Computed values

DFT-r2SCAN predicts that Zn2SnO4 (P4122) with Ce replacing 6.25% of the Zn atoms, i.e. 1.5×10²¹ Ce atoms per cm³ (periodic supercell, dopant charge state q = 0, site next to 4 O, undoped r2SCAN cell parameters, site point group 2, SOC not included) (remark: not checked against measurements) has a band velocity at the Fermi surface normalized to the undoped band's (corrected for the dopant array's band folding) of 0.97, an unfolded-band spectral weight at kF of 90 %, a cerium admixture in the band at the Fermi energy of 3.3 % and a projected weight of the undoped band on the atom to be replaced, at the Fermi surface of 1.9 %.

optB88-vdW//rev-vdW-DF2 gives the decomposition of surface-bound MoOCl4 to surface-bound MoCl4 and O on Mo(321) with 16.2 coadsorbed B atoms per nm² (in-plane cell area 1.11 nm²) (remark: the same calculation in rev-vdW-DF2 missed its lab check on clean surfaces' barriers; it may split as it lands; the search may have missed a lower arrangement of the layer; the barrier may be far too high, as the top wasn't joined to the reactant; no saddle, as the path falls straight to the products) an activation energy along the proposed path, from the adsorbed reactant of 0.58 eV.

ωB97M-V/C-PCM//B3LYP-D4 gives the breaking of the Al-O bond in a cluster model of Al2O3, AlF2(H2O)-OAl(OH)2(H2O), by HF with H3O⁺ participation in the aqueous phase (1 M pre-complexed etchant, +3 explicit H2O, new metal-ligand bond forms first) (remark: this method missed its lab check; the metal has fewer neighbors than in many solids, so may react far more easily than its film; the metal may hold too few waters; ωB97M-V's barriers on metals are below measured ones; forms with a further bridge, which can be much lower, were left out) a log10(k_Eyring/s⁻¹) per bond at 25 °C with 1 mol/L pre-associated etchant of 5.1.

r²SCAN+rVV10 predicts that the reaction Al-O-H* + Sn(NMe2)4 → Al-O-Sn(NMe2)3* + HNMe2 (next cycle's ligand exchange; following O-H* + AlMe3 → O-AlMe2* + CH4 and then O-AlMe2* + H2O → O-AlMe(OH)* + CH4 and then O-AlMe(OH)* + H2O → O-Al(OH)2* + CH4; the grafted Al is bonded to one O and one OH of the surface) on α-cristobalite SiO2(101) surface with 4.9 single silanol groups/nm² (in-plane supercell area of 1.63 nm²) (remark: includes a rearrangement of the surface; the starting surface has a lower form) has a vibrational zero-point contribution to the adsorption energy ΔE_ads in the pre-reaction complex of 0.04 eV.

HSE06 ΔSCF predicts that a Zr atom (bonded to 6 O at 2.06 to 2.26 Å; 2.4 Å from the defect's centre; 4.7 Å into the amorphous ZrO2 from the interface) at an O vacancy (charge +2; 5.7 Å into the amorphous ZrO2 from the interface) in a stack of amorphous ZrO2 on amorphous Al2O3 (remark: atoms' shifts narrowly missed their lab check; one small model of the interface; includes a wider rearrangement of the stack) has a ΔEB(Zr 3d) referenced to the average line position inside the a-ZrO2 layer without the defect of 0.47 eV.

DFT-HSE06 predicts that a hafnium atom occupying a lanthanum lattice site next to a strontium atom occupying a lanthanum lattice site (Hf_La–Sr_La) in A-La2O3 (charge +1, spin 1/2, about C1 symmetry, nucleus: Sr with 6 O at 2.41 to 2.76 Å, part of the defect, 5.46 Å from the atom with the most spin) (remark: a lower, rearranged state exists; the isotropic part lacks core polarization) has a strontium-87 hyperfine tensor eigenvalue closest to zero of 0.07 MHz, a ⁸⁷Sr A-tensor principal component (second largest in magnitude) of 0.16 MHz and a strontium-87 hyperfine tensor eigenvalue with the largest absolute value of 0.17 MHz.

PBEsol on HSE06 geometries gives Ag on Si's site in 3C-SiC (F-43m) (3C polytype, charge 0, spin 3/2, about Td symmetry, nucleus: Si with 4 C at 1.88 to 1.89 Å, 6.18 Å from the atom with the most spin, mean of 12 alike) (remark: the isotropic part lacks core polarization) an isotropic part of the ²⁹Si hyperfine tensor of -0.62 MHz and an anisotropic ²⁹Si hyperfine constant b (A∥ = a + 2b) of -0.39 MHz.

DFT-r2SCAN predicts that an oxygen atom occupying an arsenic lattice site next to a silicon atom occupying an aluminum lattice site (O_As–Si_Al) in AlAs (charge 0, C3v symmetry, local vibrational mode: the 6th highest of 8, mostly of atoms other than the defect's O and Si, in a phonon gap) has a fraction of the mode's kinetic energy on a nearby As atom (larger contribution of 2 such atoms) of 0.03 and a modal KE fraction (nearby As, lower value of 2) of 0.03.

ωB97M-V/C-PCM//B3LYP-D4 gives the aqueous cleavage of the Si-Ge bond of SiH-Ge at a corner of a ten-atom cage cut from silicon and capped with H, as on a (111) face, with Si elsewhere (a cluster model of SiGe) by water (associative mechanism, in pure water, 3 extra water molecules treated explicitly) (remark: this method missed its lab check; rough, as its top isn't a saddle; ωB97M-V's barriers for Ge and SiGe are far above those from measured etch rates) a maximum Gibbs energy rise from the reactants or any minimum to a later transition state at 25 °C of 132.4 kJ mol⁻¹ and a lg(k/s⁻¹) per bond from Eyring theory in pure H2O at 25 °C of -10.4.

r²SCAN on PBEsol geometries gives randomly placed Mg atoms on Al sites in Al (Fm-3m) (12.0 per 100 lattice sites) an estimated relative weight of Al states in the Fermi-level PDOS of 91 % and an estimated relative weight of Mg states in the Fermi-level PDOS of 9 %.

PBEsol at r²SCAN's lattice gives a silicon atom occupying an indium lattice site next to a vacancy on the indium sublattice (Si_In–V_In) in CuAu-I ordered InGaAs2 (ordered model with (001) planes alternately In and Ga (mostly random in practice), defect charge -1, symmetry Cs) a mean Si–As distance over 4 neighbors of the defect Si atom in a 64-site cell with one k-point of 2.444 Å.

DFT-r2SCAN gives an O atom (bonded to 4 Zn; 3.39 Å from the defect) at an O vacancy holding one H (charge -1; as H on metal; the missing O was bonded to 4 Zn; nearest metals Zn at 1.9 Å, Zn at 2.0 Å, Zn at 2.1 Å, Zn at 2.2 Å and Zn at 3.4 Å) in amorphous Ga-Zn oxide (Ga:Zn = 1:5) (remark: such values missed their lab check; a learned potential made the glass; it may ionize in a larger cell; metals trap two of the electrons, and in HSE06 such forms are almost never as stable as charge +1; the sign means little, as η is near 1) an electric quadrupole coupling constant C_Q of the O-17 nucleus of 2.21 MHz and a ηQ of 0.99.

DFT-HSE06 gives an iron atom occupying an aluminum lattice site (Fe_Al) in AlN (total spin moment of 4 μB in the +1 charge state and 5 μB in the 0 charge state) (remark: such values missed their lab check) a ΔE_rel at q = +1, initial geometry q = 0 of 0.55 eV, a SHR in charge state +1, from the geometry of charge state 0 of 7.5, an effective harmonic phonon energy of the q = +1 potential energy curve in the +1/0 configuration coordinate diagram of 60 meV, a ΔE_rel at q = 0, initial geometry q = +1 of 0.64 eV, a SHR in charge state 0, from the geometry of charge state +1 of 8.4 and an effective harmonic phonon energy of the q = 0 potential energy curve in the +1/0 configuration coordinate diagram of 67 meV.

DFT-r2SCAN gives O at an interstitial site in amorphous In-Ga-Zn oxide (In:Ga:Zn = 3:1:2 at. ratio) (site hosting a peroxide anion at net defect charge 0, cation–O distances 1.99 Å (Zn), 2.29 and 2.36 Å (both In) for one atom, 2.15 and 2.48 Å (both In) for the other) (remark: a learned potential made the glass; not checked against measurements, and a related check on crystals missed; one site in one model) a transition level (0/2-) above Ev of 0.50 eV.

rev-vdW-DF2//r²SCAN+rVV10 predicts that the reaction H(g) → H(surface) on H-covered ZrN(100) at a coverage of 28.6 H atoms/nm², starting from the clean surface (surface area of 0.84 nm² per cell) (remark: not checked against measurements; a rebuilt layer, which a real surface needn't reach) has a coverage-averaged reaction energy, 0 → this coverage of -2.45 eV.

ωB97M-V//r²SCAN+rVV10 predicts that SiMe3(NMe2) adsorbed on bare zinc-blende ZnS(110) (molecular adsorption, coverage 0.82 nm⁻²) (remark: the same calculation in r2SCAN+rVV10 missed its lab check) has an Ead (negative values indicate attraction to the surface) of -1.20 eV.

DFT-r2SCAN gives polar orthorhombic (Pca21) HfO2 with Sr on 3.12% of the cation sites, compensating vacancies on 1.56% of the O sites and uncompensated vacancies on 1.56% of the O sites (stress-free, one quasi-random Hf31SrO62 cell, lowest unconstrained path found for polarization reversal in 32 formula units) (remark: not checked against measurements; may be too high; a path that begins at a vacancy wasn't tried) a polarization reversal barrier of 59.0 meV per formula unit.

PBEsol ΔSCF on r²SCAN+rVV10 geometries predicts that a surface Hf atom (bonded to 6 O; 0.8 Å below the adsorbate-free surface's top heavy atom) beside intact adsorbed BF3 on HfO2(001) (monoclinic, clean surface) (adsorbate coverage of 0.95 per nm²) (remark: its lab check passed, but had no case like this; the surface is metastable, as it has a lower form; partly dissociated, with a bond stretched by over 18%; its calibration, in a metal, may not carry over; at best metastable, as a reacted form is lower; a bond of the surface opens; less sure for a transition metal in a compound) has a BE(Hf 4f7/2) relative to E_vac of the surface prior to adsorption (single-line experimental calibration) of 21.84 eV.

r²SCAN+rVV10 gives the reaction H* + H* → H2(g) (recombinative desorption) at two bonded surface atoms (C-H and C-H) on H-covered diamond(110) (1.07 nm² cell) (remark: its electronic state is in doubt; the saddle may be that of another motion) a zero-point correction to the activation barrier of -0.35 eV.

optB86b-vdW on r²SCAN geometries predicts that a titanium atom occupying a nickel lattice site (Ti_Ni) in NiSi2 (Fm-3m, #225) (chemical potentials bounded by the elemental phases or spontaneous vacancy formation, competing compounds not considered) (remark: not checked against measurements) has a dissolution energy of Ti from bulk Ti (Ni-rich) of 1.74 eV and a dissolution energy of Ti from bulk Ti (Si-rich) of 0.76 eV.

PBE0-D3(BJ)//ωB97X-D3(BJ) gives the gas-phase addition Mo((CH3)3CN)2Cl2 + HCl → Mo((CH3)3CNH)((CH3)3CN)Cl3 (remark: not checked against measurements) an activation enthalpy at 298 K relative to the separated reactants on the singlet surface of -0.8 kJ mol⁻¹.

PW6B95-D3(BJ)//ωB97X-D3(BJ) gives the reactant complex of the gas-phase ligand exchange VOCl3 + Al(N(CH3)2)3 → VO(N(CH3)2)Cl2 + Al(N(CH3)2)2Cl (singlet) (remark: not checked against measurements) an enthalpy minus the summed enthalpies of the isolated reactants, all at 298 K of -75.2 kJ mol⁻¹.

r²SCAN+rVV10 gives a free-standing HfO2 slab (parent phase: polar orthorhombic Pca21, orientation: (100), cation layers: 6) (1×2 surface cell, polar axis c, bare, 2 Lu on the Hf sublattice and 1 O vacancy per 51 Å² cell, defects in the middle layers) (remark: not checked against measurements; the doped film is only metastable; the k-mesh can miss a band edge; 4f levels left out) a depth of the valence band maximum below the higher of the two surface vacuum levels of 7.67 eV, a lower of the two faces' vacuum levels minus the valence band edge energy of 7.30 eV, an electron affinity of the surface with the higher vacuum level of 3.78 eV, an E_vac − E_CBM on the side where the vacuum level is lower of 3.41 eV and a calculated Eg (counting any surface states) of 3.9 eV.

DFT-HSE06 gives a cadmium atom occupying a gallium lattice site next to a vacancy on the phosphorus sublattice (Cd_Ga–V_P) in GaP (charge +1, spin 1/2, about Cs symmetry, nucleus: Ga with 4 P at 2.36 to 2.39 Å, 3.68 Å from the atom with the most spin, mean of 2 alike, the higher in isotropic coupling's size of 2 such) (remark: this charge is never the stable one; the isotropic part lacks core polarization) an isotropic hyperfine parameter a(⁶⁹Ga) of 27.1 MHz and a dipolar hyperfine coupling T(⁶⁹Ga) (A∥ = A_iso + 2T) of 1.88 MHz.